r2SCAN+rVV10 gives a slab model of the tetragonal HfO2 (001) surface (P42/nmc, free-standing, 5 cation layers) (indices in the a, b, c = 3.6, 3.6, 5.2 Å setting, adsorbate-free) (remark: not checked against measurements) an energy of the crystal that it was cut from relative to the bulk monoclinic (P21/c) phase of 127.8 meV per cation.
RPBE on r2SCAN geometries gives interstitial Ni in amorphous Ni50Zr50 (inserted into the largest voids, then relaxed, average over sites) (remark: not checked against measurements; a learned potential made the glass; some hops end in hardly any well) a solution energy at the easiest hop's saddle (against bulk Ni) of 0.24 eV.
RPBE//rev-vdW-DF2 gives the (111) surface of RhSi (Pnma) (outer planes as cut: Si/Rh/Si2/Rh at depths of 0.0/0.2/0.3/0.4 Å, axes: 5.6 × 3.1 × 6.4 Å) (remark: not checked against measurements) a surface energy (at mid-range chemical potentials) of 1.51 J/m².
r2SCAN+rVV10 gives an adsorbed iridium cluster of 4 atoms on clean RuAl(110) (without surface reaction) (remark: this method missed its lab check; a larger cell may hold a lower, longer shape; the slab's magnetism may be an artefact) an energy of the heaped or upright form less the flat-lying form of 1.40 eV.
ωB97M-V//ωB97X-D3(BJ) gives the gas-phase addition MoO2F2 + CH3OH → MoO(CH3O)(OH)F2 (remark: not checked against measurements) an activation enthalpy at 298 K (from separated reactants, singlet path) of 45.6 kJ/mol.
RPBE//rev-vdW-DF2 gives CH3NCH2/Cu(111) (remark: the same calculation in rev-vdW-DF2 missed its lab check) an adsorption energy (negative if bound) of -0.04 eV and a formation energy (against CH4(g), NH3(g) and H2(g)) of 3.28 eV.
ωB97X-D3(BJ) predicts that gaseous SiCl2(NMe3)⁺ (doublet, cation of: dichloro(trimethylamine)silicon) has a Hirshfeld charge on the Si atom of 0.40 e, a Hirshfeld charge on each Cl atom of -0.01 e, a Hirshfeld charge on the trimethylamine ligand of 0.61 e, a Hirshfeld spin population on the Si atom of 0.67, a Hirshfeld spin population on each Cl atom of 0.11 and a Hirshfeld spin population on the trimethylamine ligand of 0.1.
r2SCAN+rVV10 gives Hf(MeCp)2Me(OMe) adsorbed on amorphous SiO2 with 2.1 OSiMe3 and 2.1 OH per nm² (coverage 0.69 per nm², intact) (remark: one small patch, and a learned potential made the glass; the surface is metastable, as it has a lower form) a deformation energy of the surface of 0.36 eV, a deformation energy of the adsorbate of 0.16 eV, an interaction energy of the deformed adsorbate and surface of -1.59 eV and a nonlocal dispersion term of the adsorption energy of -0.91 eV.
GGA-PBEsol gives a Sn_Si center in zinc-blende silicon carbide (charge state q = 0) (remark: from a small supercell, whose images affect the defect strongly) a distance from Sn to C (the 4 nearest C) of 2.08 Å and a stretching force constant between Sn and C (the 4 nearest C) of 12.2 eV/Å².
r²SCAN predicts that an O atom (bonded to 3 In and 1 Zn; to 2 In and 1 Zn without the defect; 2.98 Å from the defect) at interstitial H (charge +1; as a hydroxyl; nearest metals In at 2.6 Å, In at 2.6 Å, In at 2.7 Å, In at 2.8 Å and In at 2.8 Å) in indium zinc oxide (amorphous, 1 In per 1 Zn) (remark: such values missed their lab check; a learned potential made the glass; includes a lasting rearrangement of the glass) has a quadrupole coupling C_Q of ¹⁷O of 1.84 MHz and a field-gradient asymmetry η of 0.71.
RPBE//rev-vdW-DF2 predicts that the reaction TaH3(Cp)* → TaH2(Cp)* + H* on Si-terminated TaSi2(10-12) (remark: this method puts whole depositions too far uphill; the surface itself rearranges) has a reaction energy (each species adsorbed separately) of -0.65 eV.
a collision-limit estimate on ωB97M-V//PBE0-D3(BJ) gives the gas-phase reaction Hf(MeCp)(OEt)3 → Hf(MeCp)(OEt)2 + OEt (remark: not checked against measurements) a log10 of an upper bound on the high-pressure rate constant in s⁻¹ (200 °C) of -31.1, a log10 of an upper bound on the high-pressure rate constant in s⁻¹ (300 °C) of -22.1 and a log10 of an upper bound on the high-pressure rate constant in s⁻¹ (400 °C) of -15.8.
HSE06 on r2SCAN geometries predicts that an In atom (bonded to 5 O; 3.04 Å from the defect) at an O vacancy (charge 0; the missing O was bonded to 3 In; nearest metals In at 1.9 Å, In at 2.0 Å, In at 3.0 Å, Zn at 3.3 Å and In at 3.6 Å) in amorphous InGaZnO4 of low density (4.75 g/cm³) (remark: such values missed their lab check, which had only other elements; a learned potential made the glass) has a quadrupole coupling C_Q of ¹¹⁵In of 427 MHz.
DD-PBE0 on HSE06 geometries predicts that a Mn_Si center in beta-silicon nitride (P63/m, #176) (charge -2, spin 5/2, about Cs symmetry, nucleus: N with 3 Si at 1.73 to 1.76 Å, 3.05 Å from the atom with the most spin) has an isotropic ¹⁴N hyperfine coupling a of 0.67 MHz, an axial ¹⁴N hyperfine coupling b (A∥ = a + 2b) of 0.31 MHz, a quadrupole coupling eQVzz/h of ¹⁴N of -2.43 MHz and a net spin on the atom (in its Voronoi cell) of 0.018 electrons.
PBEsol + defect scattering theory predicts that interstitial Co in NiSi2 (Fm-3m) (remark: not checked against measurements; the real crystal may never be dilute in its defects) has a residual resistivity in the dilute limit of 15.5 μΩ cm per at.%.
r2SCAN on r2SCAN+rVV10 geometries gives a Si atom (in SiH; bonded to H, and to 3 W of the surface) of reacted SiH4 (split into SiH3 (on W) and H (on W)) on clean (110) surface of tungsten (adsorbate coverage of 0.88 per nm²) (remark: other products may be lower) a Bader charge of Si (ground state) of 1.04 e, a Bader charge of Si (with the core hole, counting its charge) of 0.11 e and an adsorbate's gain of Bader electrons with the core hole (which overstates the charge transfer) of 1.58.
r²SCAN predicts that an O atom (bonded to 1 In, 1 Ga and 2 Zn; 2.66 Å from the defect) at interstitial H (charge +1; as a hydroxyl; nearest metals In at 2.6 Å, In at 2.6 Å, In at 2.7 Å, Ga at 2.8 Å and Ga at 2.9 Å) in amorphous phase of In-Ga-Zn-O with 3:1:2 cation stoichiometry (remark: not checked against measurements; a learned potential made the glass; without the cell's charged background, about 0.2 eV higher per unit of positive charge; with the core hole its sign may differ) has an initial-state O 1s binding-energy shift (relative to its element's mean in the defect-free film) of 0.43 eV and an initial-state O 1s binding-energy shift (relative to the same atom without the defect) of -0.40 eV.
PBEsol ΔSCF on r2SCAN geometries gives an O atom (bonded to 3 Al at 1.76 to 2.13 Å; 3.8 Å into the amorphous Al2O3 from the electrode's outer plane) in a stack of TiN(001)/a-Al2O3/TiN(001) (+5.2 O/nm²) (remark: atoms' shifts narrowly missed their lab check; one small model of the interface; the stack has a lower, rebuilt form; the shift's zero is unsure by a few tenths of an eV) a core-level O 1s binding-energy shift (relative to the mean line 3 to 5.5 Å from the metal in the amorphous Al2O3) of -0.20 eV, an initial-state part of the O 1s shift (relative to the mean line 3 to 5.5 Å from the metal in the amorphous Al2O3) of 0.01 eV and a final-state (screening) part of the O 1s shift (relative to the mean line 3 to 5.5 Å from the metal in the amorphous Al2O3) of -0.21 eV.
DD-RSH-CAM predicts that a La_Be center in α-beryllium oxide (remark: less sure for a partly filled d or f shell; the carriers may be the host's own; a charge may not be stable; the host's gap may be too wide; this method missed its lab check) has a transition level above valence band (+2/+1) of 1.18 eV and a transition level below conduction band (+2/+1) of 10.49 eV.
harmonic transition-state theory on RPBE//rev-vdW-DF2 predicts that Al(CH3CH(CH2)CH3)Cl* and Cl* formation from Al(CH3CH(CH2)CH3)Cl2* on the RhAl(110) surface terminated by aluminum and rhodium (remark: no saddle was found on the path) has a log10 of the forward rate constant in s⁻¹ (200 °C) of 12.2, a log10 of the forward rate constant in s⁻¹ (300 °C) of 12.6, a log10 of the forward rate constant in s⁻¹ (400 °C) of 12.8, a log10 of the backward rate constant in s⁻¹ (300 °C, per site at unit coverages) of 11.4 and a log10 of the reaction probability per collision from the gas (300 °C) of -0.4.
r2SCAN+rVV10 predicts that Cl substituting for Ti at the coincidence interface of C54 TiSi2(001) with two sheets of graphene (one solute atom per 0.59 nm², matched at 1:4 surface cells, rotated by 0.1°, graphene strained by -2.8% and -3.4%, with a the shortest axis and c the longest) (remark: not checked against measurements; an idealized interface, with no sites tried inside the graphene; a lower, rearranged form isn't counted) has a free-surface segregation energy from a substitutional site in bulk TiSi2 (negative if bound) (solute on the TiSi2 fracture surface) of -6.42 eV.
TASK on r2SCAN+rVV10 geometries gives a short-circuited Ir(111)/wurtzite Al0.67Sc0.33N(0001)/Ir(111) capacitor (sharp-interface monodomain model, 8 cation planes, ordered supercell with zigzag minority-cation chains, Ir (fcc, Fm-3m) strained to the film's in-plane cell) (remark: not checked against measurements) an out-of-plane electric field in the film (negative if it opposes the polarization) of 2.6 MV/cm.
HSE06 ΔSCF predicts that an As atom (bonded to 1 Al at 2.45 Å and 3 Ga at 2.46 Å; 7.8 Å into the Al0.25Ga0.75As from the interface) in a stack of epitaxial Al0.25Ga0.75As on GaAs(001) with no misfit strain relaxation (remark: atoms' shifts narrowly missed their lab check; one small model of the interface; the alloy is an ordered stand-in; includes this model's interface dipole) has a core-level As 3d binding-energy shift (relative to the mean line inside the GaAs) of -0.03 eV.
transition-state theory with Eckart tunneling on r2SCAN-D4//ωB97X-D3(BJ) predicts that the gas-phase reaction WF6 + SiH(OSiH3)3 → WHF5 + SiF(OSiH3)3 (second reactant: a molecular model of a hydride; surface modeled: silica) (remark: not checked against measurements) has a log10 of the rate constant in cm³ molecule⁻¹ s⁻¹ (100 °C, high-pressure limit) of -27.3, a log10 of the rate constant in cm³ molecule⁻¹ s⁻¹ (200 °C, high-pressure limit) of -24.7, a log10 of the rate constant in cm³ molecule⁻¹ s⁻¹ (300 °C, high-pressure limit) of -23.0 and a log10 of the rate constant in cm³ molecule⁻¹ s⁻¹ (400 °C, high-pressure limit) of -21.8.
B3LYP-D4/C-PCM predicts that TS2 for Si–O cleavage in Si(OSiH3)(OH)2-OH (SiO2 cluster model) by F⁻ in water (3 further explicit waters, etchant at 1 mol/L, associative path; at this point: Si-O breaks and 2 H transfers) has a Si-O distance (bond to the leaving group) of 2.129 Å and a magnitude of the imaginary frequency of 185 cm-1.
HISS predicts that a threefold-coordinated Ga atom with one dangling bond and three As neighbours, near the interface between HfO2 and GaAs(110) (1.0 Å into the GaAs from interface 1, the upper (110) face of GaAs against HfO2, total charge 0, reaction: Ga• + H2 → Ga-H + H) (remark: one path at one site in one model; the H2 is bound to the site; the released atom ends up bonded, not free; an end point may not be fully relaxed; not checked against measurements) has an energy of the initial state relative to the neutral dangling bond alone and H2 in the gas of 0.41 eV, an energy of the transition state relative to the neutral dangling bond alone and H2 in the gas of 1.19 eV and a reaction energy from separated reactants to separated products of 1.33 eV.
HSE06 predicts that a P_i center in cubic gallium antimonide (remark: an unsure finite-size correction; not converged with the cell's size; a lower state may be missing; spin-orbit coupling matters here, and is left out; a charge may not be stable; this method missed its lab check) has a transition level above valence band (+1/0) of 0.43 eV, a transition level below conduction band (+1/0) of 0.45 eV, a transition level above valence band (0/-1) of 0.50 eV and a transition level below conduction band (0/-1) of 0.38 eV.
r2SCAN on r2SCAN+rVV10 geometries gives a surface O atom (bonded to H and Al, and to Hf of the adsorbate; donating an H bond to Cl; 0.6 Å below the adsorbate-free surface's top heavy atom) beside intact adsorbed HfCp2Cl2 on amorphous Al2O3 with 7.2 OH per nm² (coverage 0.90 per nm²) (remark: one small patch, and a learned potential made the glass; the surface is metastable, as it has a lower form) a Bader charge of O (ground state) of -1.50 e and a Bader charge of O (with the core hole, counting its charge) of -0.94 e.
ωB97X-D3(BJ) gives the bimolecular gas-phase addition step BCl3 + MoOF4 → Mo(BCl2O)ClF4 a Hirshfeld charge on the Mo in the product of 1.06 e and a Hirshfeld charge on the B in the product of 0.24 e.
r2SCAN+rVV10 gives one Ar atom in fluorosilicate glass (SiOF) with 7% F (modelled as Si36F8O68) (at one cell's lowest site, centred 3.44 Å from the nearest atom of the undisturbed glass, closest contact Ar to O 3.45 Å, at rest) (remark: the glass is a bond-switching model) a Bader charge of Ar of 0.00 e, a largest displacement of an atom of the glass of 0.03 Å and a strain energy of the glass of 0.00 eV.
r2SCAN+rVV10//rev-vdW-DF2 predicts that the reaction SiCl2* → SiCl* + Cl* on Si-terminated ZrSi2(021) (axes c < a < b) (remark: the same calculation in rev-vdW-DF2 missed its lab check; the saddle is mainly another motion than the bond's breaking) has an activation barrier from the adsorbed reactant of 0.34 eV and an energy of the transition state relative to the gas-phase reactant of -2.40 eV.
TASK predicts that an H interstitial defect near the Al2O3–Al0.25Ga0.75N(0001) interface (depth 2.4 Å in amorphous Al2O3 from interface 1 (Ga-polar (0001) Al0.25Ga0.75N/a-Al2O3), q = +1: bonded to 1 O, q = -1: bonded to 3 Al) (remark: one site in one model; shallow levels aren't counted; its depth differs with its charge) has a stable charge with the Fermi level at the VBM of Al0.25Ga0.75N of 1 e and a stable charge with the Fermi level at the CBM of Al0.25Ga0.75N of -1 e.